| crystal | system | method | remark | longitudinal bulk acoustic wave velocity along the c axis, open circuit [km s⁻¹] |
|---|---|---|---|---|
| beryllium-doped wurtzite Zn0.67Mg0.33O (4.17% of cation sites) | stress-free, one quasi-random Zn30Mg16Be2O48 cell | GGA-PBEsol | not checked against measurements | 6.82 |